First-principles data

Meep, on r²SCAN+rVV10 with the gap of HSE06 run on Ag2CuSe4Ta in P-42m finished: wire-grid extinction ratio at 193 nm = 32.6 dB, wire-grid transmittance at 193 nm = 29 %
Meep, on r²SCAN with the gap of HSE06 run on CaNb2O4 in Pbcm finished: wire-grid extinction ratio at 193 nm = 8.2 dB, wire-grid transmittance at 193 nm = 25 %
Meep, on r²SCAN with the gap of HSE06 run on GaIn4N5 in Cmc21 finished: wire-grid extinction ratio at 193 nm = 43.6 dB, wire-grid transmittance at 193 nm = 27 %
Meep, on r²SCAN with the gap of G₀W₀@r²SCAN run on CaCsInS3 in Cmcm, gap: G0W0, wavelength: 193, period: 100, width: 30, height: 150 finished: wire-grid extinction ratio at 193 nm = 40.9 dB, wire-grid transmittance at 193 nm = 17 %
Meep, on r²SCAN+U with the gap of HSE06 run on wolframite-type MgO4W in P2/c finished: wire-grid extinction ratio at 193 nm = 36.6 dB, wire-grid transmittance at 193 nm = 24 %
Meep, on r²SCAN+rVV10 with the gap of HSE06 run on Ba2OSe in Pnma finished: wire-grid extinction ratio at 193 nm = 44.9 dB, wire-grid transmittance at 193 nm = 28 %
Meep, on r²SCAN+U with the gap of HSE06 run on CuO3Ti in P-1 finished: wire-grid extinction ratio at 193 nm = 42.5 dB, wire-grid transmittance at 193 nm = 27 %
Meep, on r²SCAN+U run on NiO6V2 in C2/m, gap: own, wavelength: 193, period: 100, width: 30, height: 150 finished: wire-grid extinction ratio at 193 nm = 33.2 dB, wire-grid transmittance at 193 nm = 26 %